r²SCAN run on trigonal NaSc6N2 [P3] (remark: the magnetic order is undecided) finished: net magnetization = 0.00 μ_B/atom